| formula | system | functional | remark | result |
|---|---|---|---|---|
| cubic SiC (3C, F-43m) with 6.25% of the silicon atoms replaced by nitrogen (3.0×10²¹ cm⁻³) | periodically repeated neutral impurity with 3m point symmetry, at the pure host's r2SCAN lattice constants, SOC not included | DFT (r2SCAN) | not checked against measurements; the valence band edge is ill-defined | calculated center of gravity of the minority-spin in-gap impurity band relative to the valence-band maximum 0.31 eV; calculated bottom of the in-gap minority-spin impurity band, measured from the valence band maximum -0.12 eV; calculated upper limit of the minority-spin band of impurity gap states above the valence-band maximum (VBM) 0.75 eV; fractional occupancy of the in-gap impurity band in the minority-spin channel 100 %; dopant (N) contribution to the spin-minority defect band in the gap 25 %; contribution from the neighbours of N to the impurity band in the band gap (minority spin) 27 % |
| 3C-SiC (space group F-43m) with 1.56% of the C atoms replaced by B (7.6×10²⁰ cm⁻³) | periodic charge-neutral doping, pristine r2SCAN lattice constants, SOC not included | LAK on r2SCAN geometries | not checked against measurements; its carriers are neither clearly free nor bound; the valence band edge is ill-defined | calculated center of gravity of the minority-spin in-gap impurity band relative to the valence-band maximum 0.22 eV; calculated bottom of the in-gap minority-spin impurity band, measured from the valence band maximum 0.03 eV; calculated upper limit of the minority-spin band of impurity gap states above the valence-band maximum (VBM) 0.34 eV; fractional occupancy of the in-gap impurity band in the minority-spin channel 53 %; dopant (B) contribution to the spin-minority defect band in the gap 18 %; contribution from the neighbours of B to the impurity band in the band gap (minority spin) 17 % |